DFT-r2SCAN run on Ba3ZnGa3 (C2/m, monoclinic) finished: states at the Fermi level per eV per atom of its element (Ba 5d) = 0.43, states at the Fermi level per eV per atom of its element (Zn 3d) = 0.010, states at the Fermi level per eV per atom of its element (Ga 4s) = 0.019, states at the Fermi level per eV per atom of its element (Ga 4p) = 0.46
DFT-r2SCAN run on Ca2AgAu3Ga4 (P-4m2, tetragonal) finished: states at the Fermi level per eV per atom of its element (Ca 3d) = 0.41, states at the Fermi level per eV per atom of its element (Ag 4d) = 0.072, states at the Fermi level per eV per atom of its element (Au 5d) = 0.10, states at the Fermi level per eV per atom of its element (Ga 4s) = 0.046, states at the Fermi level per eV per atom of its element (Ga 4p) = 0.53
DFT-r2SCAN run on Y2RuIn8 (P4/mmm) finished: states at the Fermi level per eV per atom of its element (Y 4d) = 0.44, states at the Fermi level per eV per atom of its element (Ru 4d) = 0.62, states at the Fermi level per eV per atom of its element (In 5s) = 0.052, states at the Fermi level per eV per atom of its element (In 5p) = 0.21
r2SCAN+rVV10 run on Ba3La3YSe8 (R-3m, rhombohedral) finished: states at the Fermi level per eV per atom of its element (Ba 5d) = 0.50, states at the Fermi level per eV per atom of its element (La 5d) = 0.78, states at the Fermi level per eV per atom of its element (La 4f) = 0.099, states at the Fermi level per eV per atom of its element (Y 4d) = 0.26, states at the Fermi level per eV per atom of its element (Se 4p) = 0.037
r2SCAN+rVV10 run on La2Y2S3 (C2/m) finished: states at the Fermi level per eV per atom of its element (La 5d) = 0.70, states at the Fermi level per eV per atom of its element (La 4f) = 0.16, states at the Fermi level per eV per atom of its element (Y 4d) = 0.81, states at the Fermi level per eV per atom of its element (S 3p) = 0.054
DFT-r2SCAN run on trinickel aluminide (Pmmn, orthorhombic) finished: states at the Fermi level per eV per atom of its element (Ni 3d) = 1.00, states at the Fermi level per eV per atom of its element (Al 3p) = 0.22
DFT-r2SCAN run on Hf2Zr4Sn3C3 (C2/c, monoclinic) finished: states at the Fermi level per eV per atom of its element (Hf 5d) = 0.48, states at the Fermi level per eV per atom of its element (Zr 4d) = 0.58, states at the Fermi level per eV per atom of its element (Sn 5s) = 0.023, states at the Fermi level per eV per atom of its element (Sn 5p) = 0.22, states at the Fermi level per eV per atom of its element (C 2p) = 0.057
DFT-r2SCAN run on BaMgGa2Al2 (P-3m1, trigonal) finished: states at the Fermi level per eV per atom of its element (Ba 5d) = 0.69, states at the Fermi level per eV per atom of its element (Ga 4s) = 0.071, states at the Fermi level per eV per atom of its element (Ga 4p) = 0.52, states at the Fermi level per eV per atom of its element (Al 3p) = 0.29
DFT-r2SCAN run on ScNiRhPt (Pmmm, orthorhombic) finished: states at the Fermi level per eV per atom of its element (Sc 3d) = 0.39, states at the Fermi level per eV per atom of its element (Ni 3d) = 0.69, states at the Fermi level per eV per atom of its element (Rh 4d) = 0.62, states at the Fermi level per eV per atom of its element (Pt 5d) = 0.27
DFT-r2SCAN run on HfTiMoNi (F-43m, cubic) finished: states at the Fermi level per eV per atom of its element (Hf 5d) = 0.28, states at the Fermi level per eV per atom of its element (Ti 3d) = 0.46, states at the Fermi level per eV per atom of its element (Mo 4d) = 0.28, states at the Fermi level per eV per atom of its element (Ni 3d) = 0.57
DFT-r2SCAN run on CaLa2Ag3 (P4/mmm) finished: states at the Fermi level per eV per atom of its element (Ca 3d) = 0.46, states at the Fermi level per eV per atom of its element (La 5d) = 1.31, states at the Fermi level per eV per atom of its element (La 4f) = 0.13, states at the Fermi level per eV per atom of its element (Ag 4d) = 0.068
r2SCAN+rVV10 run on Ba4Bi3 (I-43d) finished: states at the Fermi level per eV per atom of its element (Ba 5d) = 0.40, states at the Fermi level per eV per atom of its element (Bi 6s) = 0.009, states at the Fermi level per eV per atom of its element (Bi 6p) = 1.83